{"formula": "gaseous SnH3Cl", "xc": "PBE0-D3(BJ)", "μ [D]": 2.49, "E(HOMO) [eV]": -8.65, "calculated HOMO-LUMO energy gap [eV]": 7.62, "ZPE [kJ mol⁻¹]": 55.9, "standard absolute molar entropy, 298 K [J/(mol K)]": 276, "harmonic wavenumber of the most intense infrared absorption [cm-1]": 1972}
{"formula": "cubic SrTiO3", "sg": "Pm-3m", "case": "interstitial Zn, with the pure elements as reservoirs", "xc": "r2SCAN with HSE06 band edges", "remark": "a lower state may be missing; not checked against measurements", "formation energy for EF in the middle of the band gap [eV]": 1.92, "favoured charge state with the Fermi energy at the middle of the band gap [e]": 2}
{"formula": "F-for-O substitution in amorphous Ga-Zn oxide with 1 Ga to every 1 Zn", "case": "parent site O, CN = 4: Ga (1.89 Å), Zn (1.94, 1.97, 2.05 Å)", "xc": "DD-PBE0", "remark": "a learned potential made the glass; not checked against measurements; one site in one model; includes a lasting rearrangement of the glass", "(1−/1+) transition level below the conduction band [eV]": 0.63}
{"formula": "gaseous SiMe(NCO)⁺", "case": "doublet, cation of: (isocyanato)(methyl)silicon", "xc": "ωB97X-D3(BJ)", "central atom–ligand distance d(Si–C) [Å]": 1.850, "Si–N separation [Å]": 1.638, "C–Si–N interatomic angle [deg]": 116}
{"formula": "Ca/Mo co-substituted Pca2₁ ZrO2 (Ca on 3.12% of cation sites, Mo on 3.12% of cation sites)", "case": "stress-free, Zr30CaMoO64 SQS supercell, one configuration", "xc": "HSE06", "remark": "not checked against measurements", "mean optical dielectric constant": 4.68}
{"formula": "amorphous InGaZnO4", "case": "Zn atom (bonded to 4 O at 1.89 to 1.95 Å), defect-free, quenched sample 1", "xc": "LAK on r2SCAN geometries", "remark": "such values missed their lab check; a learned potential made the glass", "⁶⁷Zn NQCC (C_Q) [MHz]": -11.9}
{"formula": "cleavage of the B–O bond by HF in water for the B(OH)2-OB(OH)2 cluster model of B2O3", "case": "1 M etchant, 3 more waters treated explicitly, associative channel", "xc": "B3LYP-D4/C-PCM", "remark": "this method missed its lab check", "Gibbs free energy increase at 25 °C between the two points that define the ωB97M-V barrier [kJ mol⁻¹]": 46.7}
{"formula": "the gas-phase dissociative electron attachment e⁻ + ClNO2 → NO2 + Cl⁻", "xc": "B2GP-PLYP-D3(BJ)//ωB97X-D3(BJ)", "remark": "not checked against measurements", "thermochemical reaction threshold ΔE(0 K) [eV]": -2.18}
{"formula": "wurtzite-type GaN with lutetium substituted on 8.33% of the cation sites", "case": "zero stress, single Ga44Lu4N48 SQS, homogeneous polarization switching via the nonpolar h-BN-like phase", "xc": "r2SCAN+rVV10", "mean anion displacement between the two polarization states, relative to the cations [Å]": 1.262, "path-averaged effective charge of an anion [e]": -2.98}
{"formula": "Nb", "sg": "Im-3m", "case": "under uniaxial tension along [110], all other stress components relaxed", "xc": "r2SCAN", "remark": "the structure may change to another form before the highest stress", "true stress σ at a tensile strain of 3.1% [GPa]": 0.70, "true stress σ at a tensile strain of 3.8% [GPa]": 1.10, "true stress σ at a tensile strain of 5% [GPa]": 2.45, "true stress σ at a tensile strain of 7.5% [GPa]": 5.49, "true stress σ at a tensile strain of 10% [GPa]": 8.69, "true stress σ at a tensile strain of 12.5% [GPa]": 12.0}
{"formula": "polar orthorhombic (Pca21) Hf0.5Zr0.5O2 with Sc on 6.25% of the cation sites and compensating vacancies on 1.56% of the O sites", "case": "(001) film at -3% biaxial strain, one quasi-random Hf15Zr15Sc2O63 cell, uniform polarization reversal with the polar and spacer layers swapping roles", "xc": "r2SCAN", "remark": "not checked against measurements", "energy barrier to polarisation reversal, ΔEb [meV per formula unit]": 59.6, "energy offset of the reversed-polarization state from the starting state, without dopant migration [meV per formula unit]": 20.8, "spontaneous polarisation along c, taken as half the switched charge [μC/cm2]": 57.4}
{"formula": "reaction Ru(tmm)(CO)3* → Ru(CO)3* + tmm* on Ru(0001) precovered with 10.1 O per nm²", "case": "1.59 nm² cell, tmm: trimethylenemethane", "xc": "RPBE//rev-vdW-DF2", "remark": "the barrier may be far too high, as the path may not begin at the reactant's lowest pose; DFT didn't follow the whole path", "apparent activation barrier, referenced to the gas-phase reactant [eV]": 2.80}